We ran r2SCAN+rVV10 on the reaction Mo(PhEt)2 → C16H19Mo* + H* (by C-H scission; Mo(PhEt)2 = bis(ethylbenzene)molybdenum) at a full inhibitor layer of butanal (bound by butanal → C4H7O* + ½ H2; 5.9 per nm²) on bare Mo(110) slab (supercell area of 1.54 nm²) (remark: not checked against measurements) and found that its energy change of reaction from isolated reactants to adsorbed products is 1.60 eV.

When the gas-phase dissociative electron attachment e⁻ + Zr(tBu)Cl3 → Zr(tBu)Cl2⁻ (rearranged) + Cl is calculated with PBE0-D3(BJ)//ωB97X-D3(BJ) (remark: not checked against measurements; a ground state's spin is unsure), the Eth (thermochemical, 0 K) is 4.22 eV.

When an In atom (bonded to 5 O; 2.97 Å from the defect) at an O vacancy holding one H (charge +1; as H on metal; the missing O was bonded to 1 In and 3 Zn; nearest metals Zn at 2.0 Å, Zn at 2.1 Å, Zn at 2.4 Å, In at 2.5 Å and In at 3.0 Å) in amorphous 3:1:1 indium-gallium-zinc oxide is calculated with HSE06 on r2SCAN geometries (remark: such values missed their lab check, which had only other elements; a learned potential made the glass), the ¹¹⁵In C_Q is -181 MHz.

When a surface Si atom (bonded to 4 Ni and Si, and to O of the adsorbate; 0.1 Å below the adsorbate-free surface's top heavy atom; one of 2 alike) beside intact adsorbed hexafluoroacetylacetone (enol) on clean NiSi(010) slab (Miller indices referred to the Pnma cell with b shortest) (at a coverage of 0.89/nm²) is calculated with r2SCAN on r2SCAN+rVV10 geometries (remark: the thin slab distorts; the surface is metastable, as it has a lower form), the Bader charge on Si in the ground state is 0.83 e, the final-state partial charge on Si from Bader analysis, including the charge of the core hole is 0.13 e and the initial-state Si 2p3/2 CLS range over like atoms (max − min) is 0.09 eV.

We ran HSE06+rVV10 on r2SCAN+rVV10 geometries on one Ti atom on a free-standing GaS monolayer missing one S atom from its upper face (remark: not checked against measurements; a trap on the path costs more to leave; from below, a trap on the path costs more to leave; leaving the opening costs more) and found that its energy barrier for penetration through the sheet from above, measured from the landing site is 1.31 eV and its penetration barrier from below, relative to the landing site is 0.38 eV.

When MoCl5 adsorbed on a full inhibitor layer of acetic acid (bound by AcOH → C2H3O2* + H*; 3.2 per nm²), less one molecule per cell, on bare C54-TiSi2(001) (1.57 nm² cell) is calculated with transition-state theory on rev-vdW-DF2//r2SCAN+rVV10 (remark: not checked against measurements; the slab has a lower form; with estimated vibrations), the Arrhenius activation energy for molecular desorption (400 °C) is 3.60 eV, the log10 of the first-order rate constant for molecular desorption in s⁻¹ at 250 °C is -15.3, the log10 of the first-order rate constant for molecular desorption in s⁻¹ at 400 °C is -7.6 and the log10 of the first-order rate constant for molecular desorption in s⁻¹ at 550 °C is -2.7.

We ran scalar-relativistic CCSD(T) on a system of two uncharged Ar atoms in free space (pair energy minus the sum of the isolated-atom energies, lowest state found) (remark: the same calculation in r2SCAN missed its lab check on noble gases' repulsion below 80 eV) and found that its pair interaction energy at an interatomic distance of 0.5 Å is 783.2 eV, its pair interaction energy at an interatomic distance of 0.6 Å is 484.4 eV, its pair interaction energy at an interatomic distance of 0.7 Å is 323.0 eV, its pair interaction energy at an interatomic distance of 0.8 Å is 216.7 eV, its pair interaction energy at an interatomic distance of 0.9 Å is 143.8 eV and its pair interaction energy at an interatomic distance of 1.1 Å is 65.27 eV.

We ran ωB97M-V//ωB97X-D3(BJ) on the gas-phase dissociation Ir(acac)(C2H4)⁺ → Ir(acac)⁺ + C2H4 (acac: acetylacetonato) (remark: not checked against measurements) and found that its dissociation energy at 0 K is 2.42 eV.